| Formula | System | Functional | Remark | Reaction energy for uptake of the ligand [eV] |
|---|---|---|---|---|
| fluorinated monoclinic ZrO2(-111), with 18.0 F per nm² | reaction Zr(NMe2)3* + F* + Ga(NMe2)3(g) → Zr(NMe2)4* + GaF(NMe2)2(g) at a top Zr atom (originally bonded to 6 F; already out on the surface, 6.4 Å from its lattice site), in a rebuilt form of the surface, 1.33 nm² cell | RPBE//r2SCAN+rVV10 | not checked against measurements; includes a rearrangement of the surface; the surface has many rebuilt forms, and lower ones may exist; the surface is metastable, as it has a lower form | 2.06 |
| HfF4 (-111) | reaction Hf(OCH3)* + F* + CH3OH(g) → Hf(OCH3)2* + HF(g) at a top Hf atom (originally bonded to 6 F), surface unit cell of 1.78 nm² | rev-vdW-DF2//r2SCAN+rVV10 | not checked against measurements; a state may be metastable | 0.23 |
| clean amorphous Al2O3 surface | reaction Al(acnac)* + Hacnac(g) → Al(acnac)2* + H* (on O) (acnac = 4-iminopent-2-en-2-olate) at a top Al atom (originally bonded to 3 O), surface unit cell of 1.11 nm² | ωB97M-V//r2SCAN+rVV10 | not checked against measurements; a state may be metastable; crowded by its periodic images; one patch of a glass that a learned potential made | -2.01 |
| 5-fold site on the ScF3(100) surface | reaction Sc(SCH3)2* + F* + CH3SH(g) → Sc(SCH3)3* + HF(g) at a top Sc atom (originally bonded to 5 F), surface unit cell of 1.62 nm² | HSE06-D3(BJ)//r2SCAN+rVV10 | not checked against measurements; a state may be metastable; includes a rearrangement of the surface | 0.87 |